Calculated properties

[PET-OMat-S (machine-learned potential)] trigonal NiTi intermetallic in P31m, +2% uniaxial strain along [0001]: E(ε) − E(0) = 1.430 meV atom⁻¹, uniaxial stress (tension positive) = 1.698 GPa
[PET-MAD-S 1.6 (machine-learned potential)] tetragonal titanium rhodium zinc germanide TiRh₄Zn₂Ge in P4/mmm, +1% biaxial strain in the (001) plane: E(ε) − E(0) = 1.950 meV atom⁻¹, ⟨σ∥⟩ (tension positive) = 2.326 GPa
[PET-OMat-S (machine-learned potential)] hexagonal Mg₃La₃Pt₂Pd intermetallic in P6̄2m, +0.5% biaxial strain in the (0001) plane: E(ε) − E(0) = 0.239 meV atom⁻¹, ⟨σ∥⟩ (tension positive) = 0.319 GPa
[PET-OMAD-S (machine-learned potential)] tetragonal Zr₂Pt₂GaBi intermetallic in I4̄2d, +2% biaxial strain in the (110) plane, other dimensions held: E(ε) − E(0) = 15.31 meV atom⁻¹, ⟨σ∥⟩ (tension positive) = 5.537 GPa
[MACE-MPA-0 (machine-learned potential)] tetragonal cesium copper cobalt sulfide CsCuCoS₂ in I4̄m2, +4.5% uniaxial strain along [001], other dimensions held: E(ε) − E(0) = 7.193 meV atom⁻¹, uniaxial stress (tension positive) = 2.281 GPa
[PET-MAD-S 1.6 (machine-learned potential)] monoclinic Sn₂In₃PdAg₂Cu₄ in Pm, +2% uniaxial strain along [001]: E(ε) − E(0) = 1.445 meV atom⁻¹, uniaxial stress (tension positive) = 1.246 GPa
[rVV10] C4H8N2O4 in C2/m, +1.2% shear strain between [100] and [010]: E(ε) − E(0) = 0.048 meV atom⁻¹, shear stress τ = 0.139 GPa
[rev-vdW-DF2] triclinic TiZrHf₄S₂Se₁₀ in P1, +1% biaxial strain in the (001) plane: E(ε) − E(0) = 1.112 meV atom⁻¹, ⟨σ∥⟩ (tension positive) = 0.805 GPa
[r²SCAN] chalcopyrite CdGeP₂ in I4̄2d, +1.5% biaxial strain in the (001) plane: E(ε) − E(0) = 2.919 meV atom⁻¹, ⟨σ∥⟩ (tension positive) = 1.405 GPa
[PET-OMAD-S (machine-learned potential)] tetragonal Ga₂Mg₅Bi intermetallic in I4/mmm, +1.6% biaxial strain in the (001) plane, other dimensions held: E(ε) − E(0) = 2.949 meV atom⁻¹, ⟨σ∥⟩ (tension positive) = 1.332 GPa
[GGA-PBEsol] tetragonal Zr₂N₂O in I4/mmm, +3% biaxial strain in the (100) plane: E(ε) − E(0) = 17.99 meV atom⁻¹, ⟨σ∥⟩ (tension positive) = 5.750 GPa
[EAM (force field)] CoPt2Ni5 in I4/mmm, +0.75% uniaxial strain along [001]: E(ε) − E(0) = 0.133 meV atom⁻¹, uniaxial stress (tension positive) = 0.493 GPa
[PET-OMat-S (machine-learned potential)] monoclinic ordered Rh₅Sn₀.₅Ge₂.₅ in Pm, -1.5% biaxial strain in the (001) plane: E(ε) − E(0) = 4.274 meV atom⁻¹, ⟨σ∥⟩ (tension positive) = -3.097 GPa
[GGA-PBEsol] rhombohedral barium bismuth bromide Ba₂BiBr in R3̄m, -3% biaxial strain in the (0001) plane: E(ε) − E(0) = 9.183 meV atom⁻¹, ⟨σ∥⟩ (tension positive) = -1.184 GPa
[PET-MAD-S 1.6 (machine-learned potential)] orthorhombic potassium thallium gold iodide KTlAu₂I₄ in I222, -1.2% biaxial strain in the (010) plane: E(ε) − E(0) = 0.639 meV atom⁻¹, ⟨σ∥⟩ (tension positive) = -0.220 GPa
[MEAM (force field)] Co3Ni in P63/mmc, -0.8% uniaxial strain along [1-100]: E(ε) − E(0) = 0.607 meV atom⁻¹, uniaxial stress (tension positive) = -2.214 GPa
[rigid-ion Morse (force field)] Zn₂SiO₄ phase II, -2% uniaxial strain along [001]: E(ε) − E(0) = 1.040 meV atom⁻¹, uniaxial stress (tension positive) = -1.492 GPa
[PET-OMAD-S (machine-learned potential)] wurtzite CdS in P6₃mc, +1% uniaxial strain along [1-100], other dimensions held: E(ε) − E(0) = 0.633 meV atom⁻¹, uniaxial stress (tension positive) = 0.819 GPa
[GGA-PBEsol] CdZnS2 in P-4m2, -0.8% biaxial strain in the (110) plane: E(ε) − E(0) = 0.714 meV atom⁻¹, ⟨σ∥⟩ (tension positive) = -0.561 GPa
[r2SCAN+D3(BJ)] monoclinic ordered GaI₀.₅Br₀.₅ in C2/m, -0.8% biaxial strain in the (001) plane: E(ε) − E(0) = 0.837 meV atom⁻¹, ⟨σ∥⟩ (tension positive) = -0.424 GPa
[MACE-MPA-0 (machine-learned potential)] paramelaconite (Cu₄O₃), +0.75% uniaxial strain along [100]: E(ε) − E(0) = 0.187 meV atom⁻¹, uniaxial stress (tension positive) = 0.647 GPa
[MS1] β-HgS in F-43m, +1.5% biaxial strain in the (001) plane, other dimensions held: E(ε) − E(0) = 3.815 meV atom⁻¹, ⟨σ∥⟩ (tension positive) = 1.635 GPa
[PET-MAD-S 1.6+D3(BJ) (machine-learned potential)] orthorhombic silver aluminum oxide AgAlO₂ in Pna2₁, +0.5% biaxial strain in the (001) plane: E(ε) − E(0) = 0.251 meV atom⁻¹, ⟨σ∥⟩ (tension positive) = 0.597 GPa
[vdW-DF-C09] 2H-AlCuO₂ in P6₃/mmc, +1.6% uniaxial strain along [11-20]: E(ε) − E(0) = 2.180 meV atom⁻¹, uniaxial stress (tension positive) = 4.339 GPa